{"formula": "CsLa3Te4 (cesium lanthanum telluride)", "sg": "P63/mmc, #194", "xc": "r2SCAN+rVV10, for the best-conducting or the mean polarisation", "lowest plasmon resonance energy (max-conductivity or avg. polarization) [eV]": 1.28}
{"formula": "Ti3Sn intermetallic", "sg": "Cmcm, #63", "xc": "r2SCAN+rVV10, for the best-conducting or the mean polarisation", "remark": "above a zero of ε1 at 0.14 eV that is too damped to count", "lowest plasmon resonance energy (max-conductivity or avg. polarization) [eV]": 16.93}